Computed values

optB88-vdW//rev-vdW-DF2 predicts that CH3C(C)CHC(C)CH3(a) → CH3C(C)CH(a) + CH3CC(a) on nitrogen-precovered ruthenium (0001) at 3.9 N nm⁻² (1.02 nm² cell) (remark: the same calculation in rev-vdW-DF2 missed its lab check on clean surfaces' barriers; the layer rearranges into a higher form than its reference, and a lower one may exist; the search may have missed a lower arrangement of the layer) has an Ea from the adsorbed reactant of 1.57 eV, a reverse Ea relative to isolated adsorbed products of 0.72 eV and a change in transition-state energy from the clean surface, with both energies relative to the gas of 1.01 eV. RPBE//rev-vdW-DF2 predicts that the dissociation step *Mo(CH3)Cl4 → *MoCl4 + *CH3 on the (321) facet of Mo (remark: only an estimate, as no saddle converged) has an Ea from the adsorbed reactant of 0.59 eV.